Computed values

## bilayer MoSSe with the Se–Se interface (S–Mo–Se/Se–Mo–S) and AbA BcB stacking, site letters run upward, anions uppercase, doped between two symmetric gate electrodes, Fermi statistics at 300 K, nuclei fixed, step = V_above − V_below with each vacuum potential extrapolated to mid-height between the outermost atoms
r2SCAN+rVV10 results
remark: this method missed its lab check
potential jump when doped with 3×10¹³ e⁻/cm²: -11.8 mV

## antiparallel-stacked SnS2 bilayer in the AbC AcB configuration, site letters run upward, anions uppercase, doped between two symmetric gate electrodes, Fermi statistics at 300 K, nuclei fixed, step = V_above − V_below with each vacuum potential extrapolated to mid-height between the outermost atoms
LDA results
remark: the same calculation in r2SCAN+rVV10 missed its lab check
potential jump when doped with 3×10¹³ e⁻/cm²: -18.9 mV

## antiparallel-stacked HfSe2 bilayer in the AbC AcB configuration, site letters run upward, anions uppercase, doped between two symmetric gate electrodes, Fermi statistics at 300 K, nuclei fixed, step = V_above − V_below with each vacuum potential extrapolated to mid-height between the outermost atoms
rev-vdW-DF2 with spin-orbit coupling results
remark: the same calculation in r2SCAN+rVV10 missed its lab check
potential jump when doped with 3×10¹³ e⁻/cm²: 21.5 mV

## 3-layer InSe slab with the stacking sequence AbbA BccB CaaC, site letters run upward, anions uppercase, doped between two symmetric gate electrodes, Fermi statistics at 300 K, nuclei fixed, step = V_above − V_below with each vacuum potential extrapolated to mid-height between the outermost atoms
rev-vdW-DF2 results
remark: the same calculation in r2SCAN+rVV10 missed its lab check
potential jump when doped with 3×10¹³ e⁻/cm²: -29.2 mV

## 4-layer stack of H-MoTe2 in AbA BcB CaC AbA stacking, site letters run upward, anions uppercase, doped between two symmetric gate electrodes, Fermi statistics at 300 K, nuclei fixed, step = V_above − V_below with each vacuum potential extrapolated to mid-height between the outermost atoms
rev-vdW-DF2 results
remark: the same calculation in r2SCAN+rVV10 missed its lab check
potential jump when doped with 3×10¹³ e⁻/cm²: -48.1 mV